Simulation summary

Formula	Functional	Remark	Energy of the substitutional B above the most stable state of B there [eV]	Energy of the interstitial B above the most stable state of B there [eV]
B diffusion in bulk fcc Ir	PBEsol	the same calculation in r2SCAN missed its lab check	0.79	0.00